Calculated properties

the Σ5 (210) symmetric tilt grain boundary about the [001] axis in L12 Al3Sc, with S substituting for Sc (0.89 solute atoms/nm²) was studied in RPBE (remark: not checked against measurements), where its segregation energy at the most favorable site relative to the corresponding bulk Al3Sc site, negative if segregating equals -1.16 eV.